DFT results

When a neutral O vacancy (next to 4 Ge) in SnGeO2 (space group P4/nmm) (32-atom cell, from the pure elements) is calculated with SevenNet-0 (machine-learned potential) (remark: doubtful: it includes the strain energy of another functional's geometry), the formation energy is 3.32 eV.